Computed values

Task: estimate the r2SCAN+D3(BJ)-ATM result for the (100) surface of CuGaS2 (copper gallium disulfide) [Pmn2_1] (film 5.7 angstroms in thickness).
Answer: surface energy σ 0.55 J/m2